DFT results

Within PET-OMat-S (machine-learned potential), TiVO$_4$ in Pc, monoclinic is found to have a bulk modulus of 178 GPa.